Calculated properties

[DFT-r2SCAN] WMo₃S₇Te (No. 156): calculated smallest direct gap = 1.078 eV
[DFT-PBEsol] gallium aluminum arsenide GaAl₅As₆ (No. 25), 0.5 GPa: calculated smallest direct gap = 1.305 eV